Computed values

Q: What does PBEsol+DMFT give for CaFeAs$_{2}$O$_{6}$ [R3, #146]?
A: The largest screened d-shell local moment in the paramagnetic phase is 4.690 Bohr magnetons and the largest instantaneous d-shell magnetic moment is 4.720 Bohr magnetons.

Task: estimate the PBEsol+DMFT result for VWB$_{4}$ [Pmmm, #47] (uniaxial [100] strain of -2%).
Answer: largest screened d-shell local moment in the paramagnetic phase 0.280 Bohr magnetons, largest instantaneous d-shell magnetic moment 1.815 Bohr magnetons and mass enhancement m*/m 1.192

Task: estimate the PBEsol+DMFT result for Mn2Fe5Pt3 [P2/m].
Answer: largest screened d-shell local moment in the paramagnetic phase 2.311 Bohr magnetons and largest instantaneous d-shell magnetic moment 2.859 Bohr magnetons

Task: estimate the PBEsol+DMFT result for ordered Ta$_{0.5}$Nb$_{0.5}$B$_{2}$ [Pmmm, #47].
Answer: largest screened d-shell local moment in the paramagnetic phase 0.062 Bohr magnetons, largest instantaneous d-shell magnetic moment 1.678 Bohr magnetons and mass enhancement m*/m 1.035

Q: What does PBEsol+DMFT give for Co2NiPd [P21/m]?
A: The largest screened d-shell local moment in the paramagnetic phase is 1.238 Bohr magnetons, the largest instantaneous d-shell magnetic moment is 1.762 Bohr magnetons and the mass enhancement m*/m is 3.062.

Q: What does PBEsol+DMFT give for Sc₂MnC₂ [C2/m]?
A: The largest screened d-shell local moment in the paramagnetic phase is 0.327 Bohr magnetons, the largest instantaneous d-shell magnetic moment is 1.891 Bohr magnetons and the mass enhancement m*/m is 1.231.

Task: estimate the PBEsol+DMFT result for Fe$_{6}$BSi$_{2}$ [P$\bar{6}$2m, #189].
Answer: largest screened d-shell local moment in the paramagnetic phase 1.535 Bohr magnetons, largest instantaneous d-shell magnetic moment 2.146 Bohr magnetons and mass enhancement m*/m 3.489

Task: estimate the PBEsol+DMFT result for VRh3 [Pm-3m].
Answer: largest screened d-shell local moment in the paramagnetic phase 0.116 Bohr magnetons, largest instantaneous d-shell magnetic moment 1.861 Bohr magnetons and mass enhancement m*/m 1.199

Q: What does PBEsol+DMFT give for TiAuAg [I4mm, #107]?
A: The largest screened d-shell local moment in the paramagnetic phase is 0.497 Bohr magnetons, the largest instantaneous d-shell magnetic moment is 1.726 Bohr magnetons and the mass enhancement m*/m is 1.589.

Q: What does PBEsol+DMFT give for RbMgCrF6 [P312]?
A: The largest screened d-shell local moment in the paramagnetic phase is 2.931 Bohr magnetons and the largest instantaneous d-shell magnetic moment is 3.013 Bohr magnetons.

Task: estimate the PBEsol+DMFT result for MnLa$_{2}$C$_{2}$ [I4/mmm, #139].
Answer: largest screened d-shell local moment in the paramagnetic phase 2.492 Bohr magnetons and largest instantaneous d-shell magnetic moment 2.865 Bohr magnetons

Task: estimate the PBEsol+DMFT result for FeCo5Al4 [P4/mmm] (at 20 GPa).
Answer: largest screened d-shell local moment in the paramagnetic phase 2.380 Bohr magnetons and largest instantaneous d-shell magnetic moment 2.649 Bohr magnetons

Q: What does PBEsol+DMFT give for ZrV$_{4}$Se$_{10}$ [P$\bar{3}$m1, #164]?
A: The largest screened d-shell local moment in the paramagnetic phase is 0.836 Bohr magnetons, the largest instantaneous d-shell magnetic moment is 1.981 Bohr magnetons and the mass enhancement m*/m is 1.770.

Task: estimate the PBEsol+DMFT result for Mn$_{3}$Ni [P$\bar{4}$m2, #115].
Answer: largest screened d-shell local moment in the paramagnetic phase 0.831 Bohr magnetons, largest instantaneous d-shell magnetic moment 2.202 Bohr magnetons and mass enhancement m*/m 2.030

Task: estimate the PBEsol+DMFT result for ordered MnAl$_{0.5}$Ga$_{0.5}$ [P4/mmm, #123].
Answer: largest screened d-shell local moment in the paramagnetic phase 2.378 Bohr magnetons and largest instantaneous d-shell magnetic moment 2.847 Bohr magnetons

Q: What does PBEsol+DMFT give for Rh$_{3}$Co [P6$_{3}$/mmc, #194]?
A: The largest screened d-shell local moment in the paramagnetic phase is 1.013 Bohr magnetons, the largest instantaneous d-shell magnetic moment is 1.746 Bohr magnetons and the mass enhancement m*/m is 1.743.

Q: What does PBEsol+DMFT give for CrNi6Sn [P4/mmm]?
A: The largest screened d-shell local moment in the paramagnetic phase is 2.178 Bohr magnetons and the largest instantaneous d-shell magnetic moment is 2.855 Bohr magnetons.

Task: estimate the PBEsol+DMFT result for TiGa$_{3}$ [Pm$\bar{3}$m, #221].
Answer: largest screened d-shell local moment in the paramagnetic phase 0.130 Bohr magnetons, largest instantaneous d-shell magnetic moment 1.639 Bohr magnetons and mass enhancement m*/m 1.109

Q: What does PBEsol+DMFT give for Hf$_{2}$Mn$_{2}$N [Cmmm, #65] (using the Hf$_{2}$Ti$_{2}$N cell parameters)?
A: The largest screened d-shell local moment in the paramagnetic phase is 3.290 Bohr magnetons and the largest instantaneous d-shell magnetic moment is 3.521 Bohr magnetons.

Task: estimate the PBEsol+DMFT result for WCrNi [Imma, #74] (ε$_{biax}$ = -2% in the (010) plane).
Answer: largest screened d-shell local moment in the paramagnetic phase 0.286 Bohr magnetons, largest instantaneous d-shell magnetic moment 1.954 Bohr magnetons and mass enhancement m*/m 1.283

Q: What does PBEsol+DMFT give for Co$_{2}$TaSi$_{2}$ [I4/mmm, #139]?
A: The largest screened d-shell local moment in the paramagnetic phase is 0.101 Bohr magnetons, the largest instantaneous d-shell magnetic moment is 1.335 Bohr magnetons and the mass enhancement m*/m is 1.212.

Task: estimate the PBEsol+DMFT result for CoNi7B4 [Amm2] (+1% uniaxial strain along [001]).
Answer: largest screened d-shell local moment in the paramagnetic phase 0.381 Bohr magnetons, largest instantaneous d-shell magnetic moment 1.460 Bohr magnetons and mass enhancement m*/m 1.481

Task: estimate the PBEsol+DMFT result for V$_{2}$MoZrN$_{4}$ [P$\bar{6}$m2, #187].
Answer: largest screened d-shell local moment in the paramagnetic phase 0.508 Bohr magnetons, largest instantaneous d-shell magnetic moment 1.813 Bohr magnetons and mass enhancement m*/m 1.443

Task: estimate the PBEsol+DMFT result for W$_{4}$Ru$_{2}$CoCu [Amm2, #38].
Answer: largest screened d-shell local moment in the paramagnetic phase 0.281 Bohr magnetons, largest instantaneous d-shell magnetic moment 1.518 Bohr magnetons and mass enhancement m*/m 1.182

Q: What does PBEsol+DMFT give for Co$_{3}$Fe [P6$_{3}$/mmc, #194]?
A: The largest screened d-shell local moment in the paramagnetic phase is 1.538 Bohr magnetons, the largest instantaneous d-shell magnetic moment is 2.269 Bohr magnetons and the mass enhancement m*/m is 2.325.

Task: estimate the PBEsol+DMFT result for W$_{2}$VCr$_{2}$N$_{5}$ [R3m, #160].
Answer: largest screened d-shell local moment in the paramagnetic phase 2.623 Bohr magnetons and largest instantaneous d-shell magnetic moment 2.902 Bohr magnetons

Task: estimate the PBEsol+DMFT result for Mn$_{3}$Pb$_{3}$Se$_{5}$Te [P3m1, #156].
Answer: largest screened d-shell local moment in the paramagnetic phase 4.830 Bohr magnetons and largest instantaneous d-shell magnetic moment 4.848 Bohr magnetons

Q: What does PBEsol+DMFT give for Ti$_{3}$MoAl$_{2}$ [P4/mmm, #123]?
A: The largest screened d-shell local moment in the paramagnetic phase is 0.233 Bohr magnetons, the largest instantaneous d-shell magnetic moment is 1.723 Bohr magnetons and the mass enhancement m*/m is 1.181.

Q: What does PBEsol+DMFT give for chromium(III) selenide [P$\bar{3}$1c, #163]?
A: The largest screened d-shell local moment in the paramagnetic phase is 3.272 Bohr magnetons and the largest instantaneous d-shell magnetic moment is 3.501 Bohr magnetons.

Task: estimate the PBEsol+DMFT result for Hg$_{3}$Mn$_{4}$S$_{3}$Te$_{4}$ [R3m, #160].
Answer: largest screened d-shell local moment in the paramagnetic phase 4.562 Bohr magnetons and largest instantaneous d-shell magnetic moment 4.600 Bohr magnetons

Q: What does PBEsol+DMFT give for Nb6GeSb [Pm-3]?
A: The largest screened d-shell local moment in the paramagnetic phase is 0.129 Bohr magnetons, the largest instantaneous d-shell magnetic moment is 1.736 Bohr magnetons and the mass enhancement m*/m is 1.115.

Q: What does PBEsol+DMFT give for NbSi$_{2}$O$_{6}$ [P$\bar{3}$1m, #162] (uniaxial strain ∥ [0001]: +1.5%, transverse dimensions constant)?
A: The largest screened d-shell local moment in the paramagnetic phase is 0.941 Bohr magnetons and the largest instantaneous d-shell magnetic moment is 1.474 Bohr magnetons.